Computed values

DFT (PBEsol) predicts that ZnPd2Fe (space group I4/mmm, tetragonal) (90° spiral spin structure) has a net magnetic moment μ of 0.00 μB per atom.